PtAsS4 (space group C2/m) / r²SCAN+rVV10 / average Bader volume of Pt: 15.3 Å3 / average Bader volume of As: 13.5 Å3 / average Bader volume of S: 22.7 Å3
C26H32N2 (space group P-1) / r²SCAN+rVV10 / average Bader volume of C: 9.4 Å3 / average Bader volume of H: 6.8 Å3 / average Bader volume of N: 9.8 Å3
FeOF3 (space group P-1) / r²SCAN+U+rVV10 / average Bader volume of Fe: 7.3 Å3 / average Bader volume of O: 15.6 Å3 / average Bader volume of F: 14.6 Å3
Rb3Bi3UTe8 (space group R-3m) / r²SCAN+rVV10 / average Bader volume of Rb: 30.7 Å3 / average Bader volume of Bi: 26.5 Å3 / average Bader volume of U: 23.2 Å3 / average Bader volume of Te: 48.6 Å3
Y5Rh2Bi (space group I4/mcm) / r²SCAN / average Bader volume of Y: 19.2 Å3 / average Bader volume of Rh: 33.0 Å3 / average Bader volume of Bi: 45.3 Å3
YbMnF7 (space group P21) / r²SCAN+U / average Bader volume of Yb: 11.6 Å3 / average Bader volume of Mn: 6.2 Å3 / average Bader volume of F: 13.7 Å3
Ca2Cu3Ga5 (space group Ibam) / r²SCAN / average Bader volume of Ca: 13.9 Å3 / average Bader volume of Cu: 17.7 Å3 / average Bader volume of Ga: 19.4 Å3
K6InP3 (space group P1) / r²SCAN+rVV10 / average Bader volume of K: 24.1 Å3 / average Bader volume of In: 29.1 Å3 / average Bader volume of P: 48.3 Å3